Computed values

Crystal, System, Functional, d(H–H) at the TS (bond formed) [Å], "R(C-H) in the transition-state geometry, bond broken [Å]", Lower bound on the magnitude of the imaginary frequency at the transition state [cm^-1]
hydroxylated α-cristobalite SiO₂(101) with 4.9 single silanols per nm², "reaction O-ZnMe* + H → O-Zn(CH2)* + H2 (hydrogen abstraction by a radical; following O-H* + ZnMe2 → O-ZnMe* + CH4; the grafted Zn is bonded to one O of the surface), 1.63 nm² cell", r²SCAN+rVV10, 0.92, 1.37, 967